First-principles data

PBEsol gives Al3InGa6P10 (P1) a formation energy per atom of -0.4 eV per atom.
B1WC predicts that LaSnSbO6 (P-31m) has a calculated VBM–CBM gap of 3.4 eV.
LDA gives Ag2LiPO4 (I-4, #82) a calculated VBM–CBM gap of 1.0 eV.
PET-MAD-S 1.6 (machine-learned potential) predicts that the (100) surface of Ru5Ir4 (I4/mmm) (12.1 Å film) has an E_surf of 3.1 J/m².
PBEsol gives the (11-20) surface of BaCa2Zn2Ga2 (R-3m, #166) (9.1 Å thick layer) an E_surf of 0.8 J/m².
mTASK predicts that Ga3P2As (R3) has a calculated largest gap near EF of 2.079 eV and a calculated occupied-unoccupied gap of 2.079 eV.
r2SCAN gives V substituting for Mo (site 1 of 2) in SrMoN3 (P1) (1 in 6) a net spin magnetization integrated over the cell of 1 μ_B and a maximum local spin moment of 0.227 μ_B.
PET-OMat-S (machine-learned potential) gives the (11-20) surface of RbCrSe2 (R3m, #160) (7.6 Å thick layer) an E_surf of 0.3 J/m².
r2SCAN predicts that a V_Ti (q = 0) center in TiFeNiAl (F-43m, #216) (32-atom supercell, elemental reference states) has a defect formation energy of 2.9 eV.
HSE06 gives the (11-20) surface of RbCaCl3 (R3c) (11.3 Å film) an E_surf of 0.2 J/m².
HSE06 gives Fe5NiB6 (Amm2, #38) an electronic density of states near the Fermi level (within about 0.4 eV) of 0.258 states/eV per atom, a degree of spin polarisation around EF of -34.98 % and a maximum local spin moment of 2.435 μ_B.
PBEsol gives a Cd_Al center (site 3 of 3) in In2Al5Sb7 (I-4m2, #119) (sublattice concentration 1/10) a substitutional energy of 0.7 eV.